Q: What does PBEsol+D3(BJ) give for Li₂RbOCl in P4/mmm, tetragonal?
A: The formation energy is -1.7 eV/atom.

Task: estimate the DFT-LDA result for Al₂LaYO₆ in R3̄, rhombohedral (remark: doubtful: it includes the strain energy of another functional's geometry).
Answer: formation energy -3.5 eV/atom

Task: estimate the GGA-PBEsol result for HgCdSTe in R3m, rhombohedral.
Answer: formation energy -0.3 eV/atom

Task: estimate the r2SCAN+SOC result for Mo2N in Pnnm.
Answer: formation energy -0.3 eV/atom
In experiments on Mo2N (phase not stated), the formation enthalpy is -19.5 kcal/mol, or -0.2819 eV/atom (298 K).